At the HSE06+rVV10 on r²SCAN+rVV10 geometries level, one rhenium atom on an unsupported GaS monolayer with one sulfur vacancy on the upper side (remark: the same calculation in r2SCAN+rVV10 missed its lab check; the top is a crossing of two electronic states; the highest hop lies on one face, not in the crossing) shows an energy at the penetration transition state, referenced to the free atom of -0.28 eV and a saddle-point energy for permeation through the sheet, relative to an adatom on the pristine sheet of -0.20 eV.

According to rev-vdW-DF2 on r²SCAN+rVV10 geometries, a single Br atom on a freestanding 1H-MoS₂ monolayer with one S vacancy in the top surface (remark: r2SCAN+rVV10 missed the one such barrier measured; bonds of the sheet break open; partly strain, at r2SCAN+rVV10's lattice constant) has an E_TS for permeation (relative to the free atom) of 5.10 eV, an energy of the penetration transition state referenced to ½ Br₂ of 6.34 eV and a saddle-point energy for passage through the sheet, relative to the pristine-sheet adatom of 5.93 eV.

According to HSE06+rVV10 on r²SCAN+rVV10 geometries, isolated Sc atom on substrate-free 1H-MoTe₂ single layer with a through-thickness Te divacancy, one Te atom missing from each face at the same lateral site (remark: the same calculation in r2SCAN+rVV10 missed its lab check) has an energy at the penetration transition state, referenced to the free atom of -3.98 eV and a saddle-point energy for permeation through the sheet, relative to an adatom on the pristine sheet of -2.40 eV.

According to HSE06+rVV10 on r²SCAN+rVV10 geometries, a single Cr adatom on free-standing pristine monolayer 1H-WSe₂ under 4% biaxial tensile strain (remark: the same calculation in r2SCAN+rVV10 missed its lab check; the top is a crossing of two electronic states) has an energy at the penetration transition state, referenced to the free atom of 0.10 eV.

At the RPBE-D3(0) on r²SCAN+rVV10 geometries level, one sulfur atom on free-standing monolayer hexagonal BN with a B monovacancy whose 3 surrounding atoms are replaced by O (remark: r2SCAN+rVV10 missed the one such barrier measured; bonds of the sheet break open; partly strain, at r2SCAN+rVV10's lattice constant) shows an E_TS for permeation (relative to the free atom) of 1.51 eV and a saddle-point energy for passage through the sheet, relative to the pristine-sheet adatom of 2.23 eV.

At the r²SCAN+rVV10 level, one O atom on suspended graphene with a hexavacancy whose 6 rim carbons are each passivated by one F (remark: r2SCAN+rVV10 missed the one such barrier measured) shows an E_TS for permeation (relative to the free atom) of -1.53 eV, an energy of the penetration transition state referenced to ½ O₂ of 1.28 eV and a saddle-point energy for passage through the sheet, relative to the pristine-sheet adatom of 0.27 eV.

According to HSE06+rVV10 on r²SCAN+rVV10 geometries, one gallium atom on an unsupported InSe monolayer with one selenium vacancy on the upper side (remark: the same calculation in r2SCAN+rVV10 missed its lab check) has an energy at the penetration transition state, referenced to the free atom of -0.33 eV and a saddle-point energy for permeation through the sheet, relative to an adatom on the pristine sheet of 0.74 eV.

At the r²SCAN+rVV10 level, one C atom on suspended h-BN monolayer with a four-atom hole around a removed N and its three neighbours, 6 rim dangling bonds each capped by one H (remark: not checked against measurements; roughly relaxed, and needn't be a minimum or a saddle) shows an energy with respect to the isolated atom, constrained at the neck of the widest channel of -0.02 eV.